Calculated properties

compound; space group; case; method; remark; result
FeAlO4; I41md; neutral Al vacancy, 36-atom cell; DFT-PBEsol; "not the ground state; doubtful: the moment doesn't fit the electron count, so bands are partly filled on this k-mesh"; "net magnetic moment of the simulation cell (spin only) 16.11 Bohr magnetons; maximum local spin moment 2.012 Bohr magnetons"
KO2Cl; Cmcm; Se substituting for Cl, 1 in 8; DFT-r2SCAN; -; net magnetic moment of the simulation cell (spin only) 1 Bohr magnetons
Bi2O2Se; I4/mmm; substitutional Zn impurity at the Bi site, 1 in every 10 substituted; PBEsol+D3; doubtful: a missing or small moment may come from starting with too little spin, or none; "net magnetic moment of the simulation cell (spin only) 0.000 Bohr magnetons; maximum local spin moment 0.000 Bohr magnetons"
palmierite-type Ba3Nb2O8; R-3m; Na substituting for Nb, 1 in 4; r2SCAN+rVV10; -; "net magnetic moment of the simulation cell (spin only) 4 Bohr magnetons; maximum local spin moment 0.976 Bohr magnetons"
PbReF6; R-3; neutral F interstitial, 32-atom cell; DFT-PBEsol; -; "net magnetic moment of the simulation cell (spin only) 11 Bohr magnetons; maximum local spin moment 1.564 Bohr magnetons"
ZnInAlTe4; I-4; substitutional Zr impurity at the In site, 1 in every 5 substituted; DFT (LDA); -; "net magnetic moment of the simulation cell (spin only) 0.926 Bohr magnetons; maximum local spin moment 0.654 Bohr magnetons"
NiWO4; P2/c; Ga substituting for W, 1 in 4; r2SCAN+rVV10; not the ground state; "net magnetic moment of the simulation cell (spin only) 5 Bohr magnetons; maximum local spin moment 1.582 Bohr magnetons"
Ga2AlN3; Cc; neutral Ga vacancy (site 1 of 2), periodic cell with 36 atoms; AM05; -; "net magnetic moment of the simulation cell (spin only) 2.998 Bohr magnetons; maximum local spin moment 0.457 Bohr magnetons"
NiTi2O5; Cmcm; substitutional P impurity at the O site (next to 1 Ni and 3 Ti), 1 in every 30 substituted; r2SCAN+rVV10; -; "net magnetic moment of the simulation cell (spin only) 11 Bohr magnetons; maximum local spin moment 1.653 Bohr magnetons"
monoclinic Sr2SiO4; -; substitutional Be impurity at the Si site, 1 in every 4 substituted; r2SCAN+D3(BJ)-ATM; -; "net magnetic moment of the simulation cell (spin only) 2 Bohr magnetons; maximum local spin moment 0.516 Bohr magnetons"
rock-salt CaO; Fm-3m; Ag substituting for Ca, 1 in 27; r2SCAN+D4; -; "net magnetic moment of the simulation cell (spin only) 1 Bohr magnetons; maximum local spin moment 0.334 Bohr magnetons"
chalcopyrite ZnSnAs2; -; substitutional Co impurity at the Zn site, 1 in every 10 substituted; MS-PBEl; -; "net magnetic moment of the simulation cell (spin only) 3.002 Bohr magnetons; maximum local spin moment 2.162 Bohr magnetons"
GdVO4; I41/amd; Cl substituting for O, 1 in 24; DFT-PBEsol; -; "net magnetic moment of the simulation cell (spin only) 43 Bohr magnetons; maximum local spin moment 6.880 Bohr magnetons"
Ba2AuO2Cl; R-3m; neutral Ba vacancy, periodic cell with 42 atoms; DFT-PBEsol; -; "net magnetic moment of the simulation cell (spin only) 2 Bohr magnetons; maximum local spin moment 0.175 Bohr magnetons"
ZrV2O7; Pa-3; substitutional Y impurity at the Zr site, 1 in every 4 substituted; DFT-r2SCAN; -; "net magnetic moment of the simulation cell (spin only) 1 Bohr magnetons; maximum local spin moment 0.055 Bohr magnetons"
HfVO4; C2/m; substitutional Bi impurity at the vanadium site, 1 in every 6 substituted; DFT-PBEsol; -; "net magnetic moment of the simulation cell (spin only) 4 Bohr magnetons; maximum local spin moment 0.688 Bohr magnetons"
Ga2BP3; P3m1; neutral P vacancy (next to 3 B and 1 Ga), periodic cell with 24 atoms; TASK; -; "net magnetic moment of the simulation cell (spin only) 1 Bohr magnetons; maximum local spin moment 0.341 Bohr magnetons"
GeSb4Se7; P-3m1; substitutional Cl impurity at the Se site (site 3 of 4), 1 in every 28 substituted; DFT (LDA); doubtful; "net magnetic moment of the simulation cell (spin only) 0.011 Bohr magnetons; maximum local spin moment 0.001 Bohr magnetons"
Cs3Bi2Cl9; P321; substitutional Cd impurity at the Bi site, 1 in every 4 substituted; PBEsol+D3(BJ); doubtful: the moment doesn't fit the electron count, so bands are partly filled on this k-mesh; "net magnetic moment of the simulation cell (spin only) 0.556 Bohr magnetons; maximum local spin moment 0.046 Bohr magnetons"
Al3P2As; P3m1; Ge substituting for As, 1 in 4; revTPSS; doubtful: the moment doesn't fit the electron count, so bands are partly filled on this k-mesh; "net magnetic moment of the simulation cell (spin only) 0.556 Bohr magnetons; maximum local spin moment 0.133 Bohr magnetons"
Cd2Zn2Se3Te; R3m; substitutional Cu impurity at the Cd site (site 1 of 2), 1 in every 8 substituted; DFT (LDA); doubtful: the moment doesn't fit the electron count, so bands are partly filled on this k-mesh; "net magnetic moment of the simulation cell (spin only) 0.540 Bohr magnetons; maximum local spin moment 0.144 Bohr magnetons"
beta-GaN; -; substitutional Cr impurity at the Ga site, 3.7% Cr substitution; r2SCAN+rVV10; -; "net magnetic moment of the simulation cell (spin only) 2.956 Bohr magnetons; maximum local spin moment 2.420 Bohr magnetons"
CuTa2O6; Immm; substitutional Sn impurity at the Ta site, 1 in every 8 substituted; PBEsol+SOC; doubtful: the moment doesn't fit the electron count, so bands are partly filled on this k-mesh; "net magnetic moment of the simulation cell (spin only) 2.178 Bohr magnetons; maximum local spin moment 0.551 Bohr magnetons; magnitude of the largest atomic orbital magnetic moment 0.037 Bohr magnetons"
BN; P-6m2; neutral B vacancy (site 2 of 2), periodic cell with 48 atoms; rVV10; -; "net magnetic moment of the simulation cell (spin only) 3 Bohr magnetons; maximum local spin moment 0.405 Bohr magnetons"